First-principles data

- Na3ScU2S6 (C2/m): r²SCAN magnitude of the Sc spin magnetic moment with spin-orbit coupling 0.17 Bohr magnetons, magnitude of the U spin magnetic moment with spin-orbit coupling 2.35 Bohr magnetons, net spin moment with SOC 5.77 μB per formula unit
- La2PdRhO6 (C2/m): r²SCAN Rh–O nearest-neighbor distance 1.98 Å, Pd–O nearest-neighbor distance 2.01 Å, La–O nearest-neighbor distance 2.33 Å
- AgMg2GeSe4 (#121): r2SCAN+rVV10 germanium electric field gradient (Vzz) -0.81 ×10²¹ V/m², EFG asymmetry parameter η at the Ge site 0.00, abs(CQ) for Ge 3.82 MHz, highest zero-field quadrupole resonance frequency of the Ge nuclei 0.637 MHz, selenium electric field gradient (Vzz) 20.7 ×10²¹ V/m², EFG asymmetry parameter η at the Se site 0.05
- GdPdSi (#59): r²SCAN average volume per atom 19.1 Å³/atom